First-principles data

compound; space group; theory; remark; top zone-centre optical mode [1/cm]
Ga2O2Se; I4/mmm; AM05; without LO-TO splitting; 643